DFT results

rhombohedral Hg4Te5Zn in R3m, neutral Zn vacancy (V_Zn), Zn-rich regime
functional: r²SCAN+rVV10
formation enthalpy: 1.87 eV

NdRh2B2C in I4/mmm, neutral Rh vacancy, Rh-rich
functional: DFT-r2SCAN
formation enthalpy: 1.80 eV

monoclinic wolframite-type CuWO4 in P2/c, neutral W vacancy, W-rich
functional: DFT-r2SCAN
formation enthalpy: 12.46 eV

triclinic MgS2O7 (magnesium disulfate) in P-1, neutral Mg vacancy (V_Mg), Wyckoff site 1h, x = 0.5, y = 0.5, z = 0.5, magnesium-rich growth
functional: DFT-r2SCAN
formation enthalpy: 11.34 eV

cubic BFH4NO4P in P2_13, neutral F vacancy (V_F), F-rich regime
functional: DFT-r2SCAN
formation enthalpy: 6.45 eV

MnB in Cmcm, neutral Mn vacancy, Mn-rich
functional: DFT-r2SCAN
formation enthalpy: 2.85 eV

CsRh5S8 in C2/m, neutral Cs vacancy, Cs-rich
functional: DFT-r2SCAN
formation enthalpy: 2.56 eV

awaruite (FeNi3), neutral Fe vacancy (V_Fe), Fe-rich regime
functional: DFT-r2SCAN
formation enthalpy: 1.84 eV

tetragonal Al4Co3Fe in P4/mmm, neutral Fe vacancy (V_Fe), Fe-rich regime
functional: DFT-r2SCAN
formation enthalpy: 0.90 eV

tetragonal AlBaInTe4 in P4/nbm, neutral In vacancy (V_In), In-rich regime
functional: r²SCAN+rVV10
formation enthalpy: 3.35 eV

monoclinic C20H12CuN2O4 in C2/c, neutral N vacancy (V_N), N-rich regime
functional: r²SCAN+rVV10
formation enthalpy: 2.15 eV

monoclinic Ni3Sn4 in C2/m, neutral Sn vacancy (V_Sn), 4i site at (0.17, 0, 0.81), Sn-rich conditions
functional: DFT-r2SCAN
formation enthalpy: 1.68 eV